Computed values

We ran r²SCAN on a Ga atom (neighbours O at 1.84, 1.88, 1.90, 2.09 and 2.10 Å; nearest metal Zn at 3.04 Å; 4.66 Å from the defect) at an O vacancy holding one H (charge 0; as H on metal; the missing O was bonded to 1 In and 2 Ga; nearest metals Ga at 1.6 Å, Ga at 1.9 Å, In at 2.5 Å, Zn at 3.3 Å and In at 3.5 Å) in amorphous indium gallium zinc oxide with an atomic ratio of In:Ga:Zn = 1:3:2 (remark: not checked against measurements; a learned potential made the glass; it may ionize in a larger cell; this method's Ga and In couplings were 30 to 70% too small in two measured radicals; the isotropic part lacks core polarization; this form is never the stable one in HSE06) and found that its isotropic ⁶⁹Ga hyperfine coupling is 92.6 MHz, its principal ⁶⁹Ga hyperfine value (smallest in size) is 89.6 MHz, its principal ⁶⁹Ga hyperfine value (middle in size) is 89.9 MHz and its principal ⁶⁹Ga hyperfine value (largest in size) is 98.3 MHz.

We ran r²SCAN on a Ga atom (bonded to 4 O; 3.38 Å from the defect) at interstitial H (charge -1; as a hydroxyl; nearest metals Ga at 2.4 Å, Zn at 2.5 Å, Zn at 2.9 Å, Zn at 2.9 Å and Ga at 3.1 Å) in InGaZnO4 (amorphous, quench rate = 3 K/ps) (remark: not checked against measurements; a learned potential made the glass; metals trap two of the electrons, and in HSE06 such forms are almost never as stable as charge +1; without the cell's charged background, about 0.2 eV higher per unit of positive charge; with the core hole its sign may differ) and found that its initial-state Ga 1s binding-energy shift (relative to its element's mean in the defect-free film) is -0.38 eV and its initial-state Ga 1s binding-energy shift (relative to the same atom without the defect) is -0.05 eV.

We ran ωB97M-V//ωB97X-D3(BJ) on the gas-phase dissociation As(OEt)2⁺ → As(OEt)⁺ + OEt (remark: not checked against measurements; a structure keeps a stray imaginary mode) and found that its dissociation energy at 0 K is 4.02 eV.

When gaseous Si(allyl)F3 (name: (allyl)trifluorosilane) is calculated with r2SCAN-D4//ωB97X-D3(BJ) (remark: not checked against measurements), the vertical ionization energy is 9.83 eV and the adiabatic ionization energy is 9.25 eV.

We ran r2SCAN+rVV10 on Si(OEt)4 adsorbed on Si(100)-(2×1), with one H on each dimer atom (coverage 0.85 per nm², intact) (remark: not checked against measurements) and found that its adsorption energy (negative if bound) is -0.56 eV.

When a rutile TiO2 supercell (8 formula units) with 4 Hf substituting for Ti (one quasi-random cell, stress-free, space group Cm, the ideal rutile cell's axes a ≤ b, single domain at 0 K and fixed strain) is calculated with LDA (remark: the same calculation in r2SCAN+rVV10 missed its lab check; the cell is polar, so this may be a frozen ferroelectric's response; undoped rutile TiO2 comes out much too soft), the permittivity between fields of ±1 MV/cm (along c) is 93.2, the polarization induced by 1 MV/cm (along c, in the stiffer sense) is 7.80 μC/cm², the energy density stored at 1 MV/cm (along c, in the stiffer sense) is 3.81 J/cm³, the polarization induced by 1 MV/cm (along c, in the softer sense) is 8.53 μC/cm² and the energy density stored at 1 MV/cm (along c, in the softer sense) is 4.28 J/cm³.

When gaseous IrOF4 (name: tetrafluorooxoiridium) is calculated with ωB97X-D3(BJ), the lowest Hirshfeld spin population on one F atom is -0.01 and the highest Hirshfeld spin population on one F atom is 0.07.

When loss of one Cl atom from adsorbed Al(CH3)2Cl2 to the surface, forming Al(CH3)2Cl* and Cl*, on Al-terminated RuAl(100) is calculated with r2SCAN+rVV10//rev-vdW-DF2 (remark: the same calculation in rev-vdW-DF2 missed its lab check), the activation barrier from the adsorbed reactant is 0.14 eV.

We ran RPBE on off-center Cl on Cu's site in CuAl [C2/m] (the 4i Cu site whose nearest neighbor is Al at 2.49 Å, cell with β = 125°) (remark: not checked against measurements; a host atom left its site as it relaxed) and found that its formation energy relative to that of Cl's most stable site (extreme Cu-rich limit, where a native defect costs no energy) is 0.47 eV, its formation energy relative to that of Cl's most stable site (extreme Al-rich limit, where a native defect costs no energy) is 0.33 eV and its formation energy relative to that of Cl's most stable site (chemical potentials midway between their two extremes) is 0.33 eV.

When gaseous YCl3(OH2) (name: aquatrichloroyttrium) is calculated with ωB97X-D3(BJ), the shortest Y-Cl distance (center to ligand) is 2.447 Å, the longest Y-Cl distance (center to ligand) is 2.460 Å, the Y-O distance is 2.347 Å, the smallest Cl-Y-Cl angle is 118 degrees, the largest Cl-Y-Cl angle is 120 degrees and the smallest Cl-Y-O angle is 89 degrees.

We ran rev-vdW-DF2//r2SCAN+rVV10 on the reaction TaCl5 → TaCl4* + Cl* at a full inhibitor layer of butanethiol (bound by BuSH → C4H9S* + ½ H2; 6.1 per nm²), less one molecule per cell, on pristine Cu(111) (1.48 nm² cell) (remark: not checked against measurements) and found that its transition-state energy (relative to the separated reactants) is 0.61 eV, its activation barrier (from the adsorbed state) is 1.25 eV, its shift of the transition-state energy by the inhibitor (inhibited less uninhibited surface, each at its best site) is 1.37 eV and its reaction energy (from the separated reactants to the adsorbed products) is 0.51 eV.

We ran transition-state theory on HSE06-D3(BJ)//r2SCAN+rVV10 on the reaction NH3(g) → NH2* + H* (dissociative adsorption; NH2 goes to the Al atom and H to the N atom) at two bonded surface atoms (bare Al and bare N) on clean AlN(11-20) surface (1.07 nm² cell) (remark: r2SCAN+rVV10 missed its lab check on barriers) and found that its log10 of the rate of crossing the barrier in s⁻¹ (from the gas at 1 Torr, per free site, 1350 °C) is 4.8, its log10 of the rate of crossing the barrier in s⁻¹ (from the gas at 1 Torr, per free site, 1600 °C) is 4.6, its log10 of the rate constant of crossing the barrier in s⁻¹ (from the adsorbed state, 1100 °C) is 9.0, its log10 of the rate constant of crossing the barrier in s⁻¹ (from the adsorbed state, 1350 °C) is 9.7 and its log10 of the rate constant of crossing the barrier in s⁻¹ (from the adsorbed state, 1600 °C) is 10.3.

We ran r2SCAN on r2SCAN+rVV10 geometries on a surface Mo atom (bonded to 2 O and 10 Mo, and to O of the adsorbate; 1.1 Å below the adsorbate-free surface's top heavy atom; one of 2 alike) beside reacted H2O2 (split into 2 × OH (on Mo)) on Mo(110) with half a monolayer of O adsorbed at three-fold hollows in a (2×1) pattern (coverage 0.89 per nm²) (remark: other products may be lower) and found that its Bader charge of Mo (ground state) is 0.80 e and its Bader charge of Mo (with the core hole, counting its charge) is 0.34 e.

When the gas-phase dissociative ionization e⁻ + Se(OH)(OEt) → Se(OH) + OEt⁺ (rearranged) + 2 e⁻ is calculated with PBE0-D3(BJ)//ωB97X-D3(BJ) (remark: not checked against measurements), the thermochemical threshold energy at 0 K is 8.68 eV.

We ran r²SCAN on an O atom (bonded to 4 In; 2.98 Å from the defect) at an O vacancy holding one H (charge +1; as H on metal; the missing O was bonded to 3 In and 1 Zn; nearest metals In at 2.0 Å, In at 2.2 Å, Zn at 2.3 Å, In at 2.4 Å and Zn at 3.2 Å) in amorphous In-Ga-Zn oxide (In:Ga:Zn = 4:1:1) (remark: such values missed their lab check; a learned potential made the glass) and found that its quadrupole coupling C_Q of ¹⁷O is -1.24 MHz and its field-gradient asymmetry η is 0.65.

When Cl replacing As (ClAs) in zincblende GaAs (charge +1, spin 1/2, about C3v symmetry, nucleus: Cl with 3 Ga at 2.58 to 2.60 Å, part of the defect, 3.04 Å from the atom with the most spin) is calculated with HSE06 (remark: this charge is never the stable one), the quadrupole coupling eQVzz/h of ³⁵Cl is 23.1 MHz, the field-gradient asymmetry η is 0.00, the net spin on the atom (in its Voronoi cell) is 0.077 electrons, the net s spin on the atom (in its PAW sphere) is 0.014 electrons, the net p spin on the atom (in its PAW sphere) is 0.026 electrons and the net d spin on the atom (in its PAW sphere) is 0.002 electrons.

When the V_O+H complex in a-SnZnO with Sn:Zn = 1:2 (charge 0, with H bonded to Zn at 1.70 Å, Zn at 1.96 Å, Sn at 2.01 Å, and 2.52 Å from the nearest O) is calculated with r²SCAN (remark: a learned potential made the glass), the Bader charge of H is -0.48 e.

We ran LDA on GaN in the flat-layer P6_3/mmc-type hexagonal structure (planarity imposed), with Ca on 4.17% and Zr on 4.17% of cation sites (stress-free, one quasi-random Ga44Ca2Zr2N48 cell) (remark: not checked against measurements) and found that its energy relative to the wurtzite phase is 400.8 meV per formula unit.

When electron attachment to an isolated Co(SiH3)(CO)3 molecule with dissociation into neutral Co(CO)3 and the SiH3⁻ anion is calculated with r2SCAN-D4//ωB97X-D3(BJ) (remark: not checked against measurements; the double hybrid and the other functionals disagree), the thermochemical threshold energy at 0 K is 1.04 eV.

When orthorhombic (oIII, Pca2_1) HfO2 with 3.12% of its oxygen sites left vacant without charge compensation (stress-free, Hf32O62 cell, single domain, axis 1 the long one and 3 along the polarization as counted from fluorite) is calculated with r2SCAN+rVV10 (remark: not checked against measurements), the piezoelectric constant d33 is -3.2 pm/V, the piezoelectric constant d31 is -1.9 pm/V, the piezoelectric constant d32 is -1.8 pm/V, the piezoelectric constant d15 is -1.9 pm/V, the piezoelectric constant d24 is 6.6 pm/V and the piezoelectric constant d33,f of a clamped film (along c) is -4.40 pm/V.

When fcc Rh(100) with 7.8 C atoms per nm², deposited at random and annealed (mean of 2 samples, 116 Å² surface cell) is calculated with LAK + Boltzmann transport (remark: the same calculation in r2SCAN missed its lab check), the diffuseness 1 - p of electron scattering (share of drift momentum lost, 0 if specular) is 0.670 and the added resistivity times thickness per surface of a thick film is 4.42 μΩ cm nm.

We ran LDA on wurtzite AlN with 4.17% Mg on the cation sublattice and 4.17% O on the anion sublattice (stress-free, one quasi-random Al46Mg2N46O2 cell) and found that its static permittivity perpendicular to c (at fixed strain) is 8.01 and its static permittivity along c (at fixed strain) is 9.59.

When an H on metal at an O vacancy holding one H (charge +1) in amorphous gallium-zinc oxide (5:1 Ga:Zn) is calculated with HSE06 on r2SCAN geometries (remark: such values missed their lab check, which had only other elements; a learned potential made the glass; some sites include a lasting rearrangement of the glass), the size of the quadrupole coupling C_Q of ²H (mean over 6 sites) is 0.082 MHz, the size of the quadrupole coupling C_Q of ²H (lowest of 6 sites) is 0.061 MHz, the size of the quadrupole coupling C_Q of ²H (highest of 6 sites) is 0.109 MHz and the scatter (1σ) of the size of the quadrupole coupling C_Q of ²H (over 6 sites) is 0.016 MHz.

When an AbA CbC-stacked heterobilayer of Janus H-MoSTe (Te-Mo-S from bottom to top) on MoSe2 (sites lettered from the bottom, anions in capitals, strained to a common lattice) is calculated with rev-vdW-DF2 (remark: not checked against measurements; sensitive to the choice of valence shells), the energy relative to AbA BaB stacking is 38.84 meV per unit cell and the interlayer spacing between the facing atomic planes is 3.510 Å.